First-principles data

hafnium nitride (space group Fm3̄m), diffusion of interstitial bromine, at rest Br takes a site of N and pushes that atom out
functional: PBEsol + harmonic transition-state theory on rescaled r2SCAN geometries and vibrations
remark: not checked against measurements; the small cell strains the interstitial, raising its energy; the small cell strains the saddle, raising its energy; most of the impurity would be trapped at vacancies, so a measured diffusivity would be lower
log10 diffusivity (m²/s, T = 100 °C): -42.9
log10 diffusivity (m²/s, T = 400 °C): -27.0
log10 diffusivity (m²/s, T = 800 °C): -19.6
apparent activation energy of the diffusion coefficient at 400 °C: 2.64 eV
log10 D0 (D0 in m²/s, T = 400 °C): -7.2